Crystal; Space group; System; Method; Remark; Result
atomic N adsorbed on Ru(0001) precovered with 1.3 dmpd per nm²; -; 1.59 nm² cell, dmpd: 2,4-dimethylpentadienyl; rev-vdW-DF2; -; "net Bader charge on the adsorbate -0.89 e; work function change on adsorption 0.03 eV; highest harmonic wavenumber of the adsorbate 540 cm-1"
H-saturated Si(100)-2×1 (two H per dimer, one on each Si); -; reaction Si-H* + La(iPrCp)3 → Si-La(iPrCp)2* + iPrCpH (ligand exchange on a hydrogen-ended surface), simulation cell of area 1.18 nm²; transition-state theory on r2SCAN+rVV10; "not checked against measurements; crowded by its periodic images; the products lie above the transition state"; "log10 of the rate constant of crossing the barrier in s⁻¹ (from the adsorbed state, 100 °C) -2.8; log10 of the rate constant of crossing the barrier in s⁻¹ (from the adsorbed state, 200 °C) 0.5; log10 of the rate constant of crossing the barrier in s⁻¹ (from the adsorbed state, 300 °C) 2.7; log10 of the rate constant of crossing the barrier in s⁻¹ (from the adsorbed state, 400 °C) 4.2"
rhodium; #225; pair of substitutional chlorine (replacing rhodium) and interstitial oxygen atoms, 108-site cell, 3.10 Å separation, no common host neighbours, O with 4 Rh neighbours; r²SCAN; "not checked against measurements; the interaction reaches far, so further shells and periodic images may matter"; binding energy (positive if they attract) 0.308 eV
polar Pca2_1 HfO₂(001) slab between the N faces of two TiN(111) electrodes shorted together; -; 8 cation layers, rock-salt TiN strained to match the film, abrupt interfaces, single domain, polarization referenced to cubic fluorite; RPBE on r2SCAN+rVV10 geometries; "the same calculation in r2SCAN+rVV10 missed its lab check; an electrode reconstructed; includes any change in the interface's bonding"; change in the electron barrier on polarization switching (pointing away from the electrode minus toward it) -1.82 eV
α-cristobalite SiO2(101) with 4.9 Cl per nm²; -; "Cl atom (in CH3AlCl; bonded to Al) of reacted AlMe2Cl (split into CH3AlCl2 (with Cl from the slab, on Cl) and CH3 (on Si)), coverage 0.61 per nm²"; HSE06 ΔSCF on r2SCAN+rVV10 geometries; "its lab check passed, but had no case like this; other products may be lower"; core-level Cl 2p3/2 binding energy (from the vacuum level of the adsorbate-free surface, calibrated to one measured line) 204.67 eV
gaseous GaMe2(OMe); -; name: methoxodimethylgallium; binary-encounter-Bethe (BEB) theory on G0W0 levels//ωB97X-D3(BJ); this method missed its lab check; peak total electron-impact ionization cross section 14.5 Å²
FeCl2(10-14); -; reaction Fe(NH3)* + 2 Cl* → Fe vacancy + FeCl2(NH3)(g) at a top Fe atom (originally bonded to 5 Cl), 1.50 nm² cell; r2SCAN+rVV10; "not checked against measurements; includes a rearrangement of the surface; the vacancy's form may be peculiar to r2SCAN+rVV10"; desorption energy of the etch product 2.19 eV
Hf solute at the Σ11 (332)/[1-10] symmetrical tilt grain boundary of bcc Mo; -; one solute per 0.93 nm² of boundary area; r²SCAN; not checked against measurements; free-surface segregation energy from a substitutional site in bulk Mo (negative if bound) (solute at its most stable site on either fracture surface) -0.69 eV
zinc blende gallium arsenide; #216; Ga–Si defect pair (Ga(As)–Si(As)), charge +1, spin 1, about Cs symmetry, nucleus: Ga with 3 As at 2.43 to 2.46 Å and 1 Ga at 2.58 Å, 2.58 Å from the atom with the most spin; DD-PBE0 on HSE06 geometries; "the ground state is unsure; the isotropic part lacks core polarization"; "isotropic ⁶⁹Ga hyperfine coupling a 48.3 MHz; axial ⁶⁹Ga hyperfine coupling b (A∥ = a + 2b) 20.0 MHz"
H-covered (110) surface of diamond; -; reaction CH3(g) + H* → CH4(g) (abstraction by a radical) at a surface C atom, surface supercell of 1.07 nm²; transition-state theory on rev-vdW-DF2//r2SCAN+rVV10; r2SCAN+rVV10 missed its lab check on barriers; "log10 of the rate of crossing the barrier in s⁻¹ (from the gas at 1 Torr, per free site, 700 °C) 3.3; log10 of the rate of crossing the barrier in s⁻¹ (from the gas at 1 Torr, per free site, 900 °C) 3.5; log10 of the rate of crossing the barrier in s⁻¹ (from the gas at 1 Torr, per free site, 1100 °C) 3.7"
dication [Fe(C₂H₃N₃)₂(H₂O)₄]²⁺ in water; -; "octahedral, quintet, ligand bound by 2 ring N, protonated at ring N ×2; ligand, in any protonation state: 1,2,4-triazole"; B3LYP-D4/C-PCM with 12 explicit outer waters; -; "mean bond length from Fe to the ligand's ring N 2.167 Å; mean bond length from Fe to water 2.189 Å; number of hydrogen bonds donated to the outer waters 8; number of hydrogen bonds accepted from the outer waters 4"
dissociation of surface-bound cyclo[C(CHC)CHCHCHCH] into cyclo[C(CHC)CCHCHCH]* and H* on Ni₂Al₃(10-11) terminated by Al; -; -; harmonic transition-state theory on RPBE//rev-vdW-DF2; -; "log10 of the forward rate constant in s⁻¹ (200 °C) 0.7; log10 of the forward rate constant in s⁻¹ (300 °C) 3.0; log10 of the forward rate constant in s⁻¹ (400 °C) 4.5; log10 of the backward rate constant in s⁻¹ (300 °C, per site at unit coverages) 3.3"
initially bare 4H-SiC(11-20) after adsorption of 3.7 F per nm²; -; reaction HF(g) → F(surface) + 1/2 H2(g), cell area 1.07 nm²; rev-vdW-DF2//r2SCAN+rVV10; r2SCAN+rVV10 missed its lab check on metals; mean reaction energy (from zero up to this coverage) -1.68 eV
YF₃(010) with one added YF₃ unit; -; reaction Y(CH3)* + F* + CH4(g) → Y(CH3)2* + HF(g) at the added Y atom (originally bonded to 6 F), cell area 1.66 nm²; RPBE//r2SCAN+rVV10; not checked against measurements; reaction energy of the ligand's uptake 3.18 eV
the second transition state in the aqueous cleavage of the Si-O bond of Si(C6H5)(OH)2-OSiH3 (a cluster model of a low-k film or a silane's monolayer) by H3PO4; -; "3 further explicit waters, etchant at 1 mol/L, associative path; at this point: H transfer"; B3LYP-D4/C-PCM; -; "Si-O distance (bond to the leaving group) 1.833 Å; magnitude of the imaginary frequency 360 cm-1"
the aqueous cleavage of the Ge-Si bond of Ge(SiH3)2(OH)-SiH3 (a cluster model of SiGe) by OH⁻ with N(CH3)4⁺; -; 3 further explicit waters, etchant at 1 mol/L, its parts already together, associative path; PBE0-D3(BJ)/SMD//B3LYP-D4; "this method missed its lab check; no saddle was found, so a constrained structure stands in for it"; Gibbs energy of the second transition state relative to the separated reactants (Ge-Si breaks, 25 °C) 85.5 kJ/mol